With HSE06, we obtain for TiRhZn (P-3m1) (remark: doubtful: it includes the strain energy of another functional's geometry) an enthalpy of formation of -0.7 eV atom⁻¹.

Calculations on Rh5Co (No. 164) with r²SCAN yield an enthalpy of formation of 0.0 eV atom⁻¹.

With r²SCAN, we obtain for TaNb2Ru3GeSi2 (No. 38) an enthalpy of formation of -0.6 eV atom⁻¹.

With r²SCAN, we obtain for Na3CoO2 (P42/mnm) an enthalpy of formation of -1.3 eV atom⁻¹.

With r²SCAN, we obtain for Mg2InN (No. 166) an enthalpy of formation of -0.6 eV atom⁻¹.

With r²SCAN, we obtain for InGa3AlAs3Sb2 (No. 8) an enthalpy of formation of -0.3 eV atom⁻¹.

Calculations on a 2D sheet of In2Te5 (No. 12) (1 layer thick) with r2SCAN+D3(BJ) yield an enthalpy of formation of -0.2 eV atom⁻¹.

With r²SCAN, we obtain for BaAs2P (C2/m) an enthalpy of formation of -0.8 eV atom⁻¹.